Simulation summary

CuGa3P2Se2 (P-4m2) by r2SCAN -> maximum thickness-shear electromechanical coupling coefficient k² 0.1 %, highest e_31,f under substrate clamping 0.07 C/m2, maximum energy harvesting figure of merit 0 GPa
rhombohedral IrInMg2O6 (R3, no. 146) by r²SCAN and HSE06 -> maximum thickness-shear electromechanical coupling coefficient k² 2.2 %, highest e_31,f under substrate clamping 0.64 C/m2, maximum energy harvesting figure of merit 3.3 GPa
BaSn3S4 (Pm) by r²SCAN+rVV10 and r²SCAN -> maximum thickness-shear electromechanical coupling coefficient k² 2.1 %, highest e_31,f under substrate clamping 0.53 C/m2, maximum energy harvesting figure of merit 1.1 GPa
tetragonal NbHfO4 (I41md, no. 109) by PBEsol+U -> maximum thickness-shear electromechanical coupling coefficient k² 0.1 %, highest e_31,f under substrate clamping 0.13 C/m2, maximum energy harvesting figure of merit 0.1 GPa
rhombohedral Lu4Ba3O9 (R3, no. 146) by r2SCAN -> maximum thickness-shear electromechanical coupling coefficient k² 0.6 %, highest e_31,f under substrate clamping 0.41 C/m2, maximum energy harvesting figure of merit 1.0 GPa
TeSO4 (Cc) by r2SCAN -> maximum thickness-shear electromechanical coupling coefficient k² 47.8 %, highest e_31,f under substrate clamping 1.75 C/m2, maximum energy harvesting figure of merit 11.6 GPa
trigonal magnesium aluminium oxide (MgAl2O4) (P3m1, no. 156) by r2SCAN -> maximum thickness-shear electromechanical coupling coefficient k² 0.1 %, highest e_31,f under substrate clamping 0.13 C/m2, maximum energy harvesting figure of merit 0.23 GPa
rhombohedral BiAg3S3 (R3c, no. 161) by r2SCAN -> maximum thickness-shear electromechanical coupling coefficient k² 11.6 %, highest e_31,f under substrate clamping 0.54 C/m2